Computed values

At the r2SCAN+rVV10 level, polar orthorhombic (Pca21) Hf0.5Zr0.5O2 with Gd on 6.25% of the cation sites and compensating vacancies on 1.56% of the O sites ((001) film at +2% biaxial strain, one quasi-random Hf15Zr15Gd2O63 cell, uniform polarization reversal through the tetragonal structure) (remark: the tetragonal structure is no minimum here, so the path may pass by others; 4f levels left out) shows a V/N_cation at the transition state of 35.04 Å3 and a calculated band gap (at the transition state) of 4.16 eV. At the r2SCAN meta-GGA level, an In vacancy close to the interface between Al2O3 and the cation-terminated (001) surface of In0.5Ga0.5As (9.3 Å into the In0.5Ga0.5As from interface 2, the lower cation-terminated (001) face of In0.5Ga0.5As against Al2O3, at a site bonded to 4 As) (remark: one site in one model; the defect moves or rebonds away from this site; the same calculation in HSE06 missed its lab check) shows a defect effective U parameter centered on charge state +2 of -0.35 eV.